pristine (11̄02) face of the α polymorph of Al₂O₃, ordered monolayer of the alcohol C4H10O (R-OH → RO* + H*, R = butyl, H* on a surface anion), 4.11 molecules per nm², 1 per cell
functional: r²SCAN+rVV10 on rev-vdW-DF2 geometries
remark: not checked against measurements
average reaction energy per adsorbate (uncoated surface and gas as reference, negative = favourable): -2.18 eV

reaction CH₃NC(CH₂)NCH₂* → CH₃NC(CH₂)N* + CH₂* on Al/Cu-terminated θ-CuAl₂(101)
functional: r²SCAN+rVV10//rev-vdW-DF2
remark: not checked against measurements
energy change of the surface reaction, each species adsorbed on its own: -0.31 eV

polar Pca2₁ HfO₂ containing In on 6.25% of cation sites together with compensating O-site vacancies on 1.56% of O sites, (111) film at -2% biaxial strain, one quasi-random Hf30In2O63 cell, uniform polarization reversal with the polar and spacer layers swapping roles
functional: DFT-LDA
remark: the same calculation in r2SCAN+rVV10 missed its lab check; real films switch at far lower fields
forward intrinsic coercive field (maximum-slope estimate from the switching path): 11.6 MV/cm
intrinsic switching field from the maximum slope of the energy path, backward: 9.4 MV/cm

monoclinic As₂Te₃, Mn_As center, on the 4i site with 6 Te neighbours at a mean 2.88 Å
functional: r²SCAN+rVV10
unpaired-electron count n_unp at a net charge of +1: 3
unpaired-electron count n_unp at a net charge of 0: 4
unpaired-electron count n_unp at a net charge of -1: 5
on-site magnetic moment of Mn in the +1 charge state, integrated over the PAW sphere: 3.52 μB
on-site magnetic moment of Mn in the 0 charge state, integrated over the PAW sphere: 3.91 μB
on-site magnetic moment of Mn in the -1 charge state, integrated over the PAW sphere: 4.26 μB